DFT results

## ordered CsBa0.25Sr0.75Bi [I-42m, no. 121], -1.6% equibiaxial strain in (001)
PBEsol results
energy relative to the unstrained cell: 1.707 meV/atom
mean in-plane stress, positive in tension: -0.355 GPa

## rock-salt TiN [Fm-3m], +2.4% biaxial strain in the (111) plane
GFN1-xTB (tight binding) results
energy relative to the unstrained cell: 13.19 meV/atom
mean in-plane stress, positive in tension: 8.625 GPa

## BiSbAlS4Br [Cm, no. 8], -1.6% equibiaxial strain in (001)
MACE-MPA-0+D3(BJ) (machine-learned potential) results
energy relative to the unstrained cell: 3.213 meV/atom
mean in-plane stress, positive in tension: -1.387 GPa

## TiAu2 [I4/mmm, no. 139], +2.4% equibiaxial strain in (100), other strain components zero
MACE-MPA-0 (machine-learned potential) results
energy relative to the unstrained cell: 22.02 meV/atom
mean in-plane stress, positive in tension: 7.820 GPa

## ScRhZn4 [F-43m], +2.4% uniaxial strain along [001]
SevenNet-0 (machine-learned potential) results
energy relative to the unstrained cell: 0.784 meV/atom
uniaxial stress, positive in tension: 0.707 GPa

## Cu4Sn [I4/m, no. 87], -1.6% equibiaxial strain in (001)
PET-MAD-S 1.6 (machine-learned potential) results
energy relative to the unstrained cell: 2.255 meV/atom
mean in-plane stress, positive in tension: -2.029 GPa

## ordered Ba0.8Ca0.2Te [I4/mmm, no. 139], +1.6% equibiaxial strain in (110)
PET-OMat-S (machine-learned potential) results
energy relative to the unstrained cell: 4.721 meV/atom
mean in-plane stress, positive in tension: 1.066 GPa

## Ba4SeTe3 [Cmmm], -1.6% biaxial strain in the (001) plane
PBEsol results
energy relative to the unstrained cell: 4.183 meV/atom
mean in-plane stress, positive in tension: -1.069 GPa

## ordered Mg0.5Cd0.25Zn0.25O [I-42m, no. 121], +2.4% equibiaxial strain in (001), other strain components zero
MACE-MPA-0+D3(BJ) (machine-learned potential) results
energy relative to the unstrained cell: 10.39 meV/atom
mean in-plane stress, positive in tension: 5.047 GPa

## TeS2 [C2], +2.4% biaxial strain in the (100) plane
r²SCAN+D3(BJ) results
energy relative to the unstrained cell: 4.757 meV/atom
mean in-plane stress, positive in tension: 1.199 GPa

## NbRuCo2 [P4/mmm, no. 123], +1.5% [001]/[110] shear strain
PET-MAD-S 1.6 (machine-learned potential) results
energy relative to the unstrained cell: 1.456 meV/atom
shear stress: 2.490 GPa

## ordered Mg0.75Zn0.25O [Cmmm, no. 65], +3.6% equibiaxial strain in (001)
r²SCAN results
energy relative to the unstrained cell: 27.16 meV/atom
mean in-plane stress, positive in tension: 12.55 GPa

## scandium digermanide [Cmcm, no. 63], under uniaxial strain of +2.4% in the [001] direction
PET-OMAD-S (machine-learned potential) results
energy relative to the unstrained cell: 3.792 meV/atom
uniaxial stress, positive in tension: 2.915 GPa

## ordered Zn0.5Cd0.5P2 [Pc, no. 7], +3% [010]/[001] shear strain
PBEsol results
energy relative to the unstrained cell: 2.201 meV/atom
shear stress: 1.119 GPa

## Al3P2As [I-4m2, no. 119], +2% equibiaxial strain in (001)
r²SCAN results
energy relative to the unstrained cell: 6.788 meV/atom
mean in-plane stress, positive in tension: 2.511 GPa

## Ge3S5Se [Cm, no. 8], +3% equibiaxial strain in (001), other strain components zero
r²SCAN+rVV10 results
energy relative to the unstrained cell: 11.85 meV/atom
mean in-plane stress, positive in tension: 2.850 GPa